Calculated properties

Formula	Space group	Case	Method	Result
cubic tungsten iron silicide (WFeSi)	F-43m, No. 216	temp. 300 K	r²SCAN	lattice thermal conductivity 38 W/(m K); isotopically pure lattice thermal conductivity 39 W/(m K); lattice thermal conductivity in 100 nm grains 17 W/(m K); lattice thermal diffusivity 15 mm²/s; isochoric heat capacity 2.55 MJ/(m³ K); heat capacity weighted anharmonic linewidth percent of frequency 0.31
orthorhombic strontium manganese zirconium sulfide (Sr₂MnZrS₅)	Cmc2₁, No. 36	temp. 600 K	r²SCAN	lattice thermal conductivity (a) 1.2 W/(m K); lattice thermal conductivity (b) 0.65 W/(m K); lattice thermal conductivity (c) 0.55 W/(m K)
orthorhombic intermetallic CaCuIn₂	Cmcm, No. 63	-	r²SCAN	plasma energy (a) 5.0 eV; plasma energy (b) 4.3 eV; plasma energy (c) 4.2 eV
spinel CuIr₂S₄	-	-	r²SCAN	mean linear thermal expansion (1000 K) 9.1 ppm/K; mean linear thermal expansion (1300 K) 9.4 ppm/K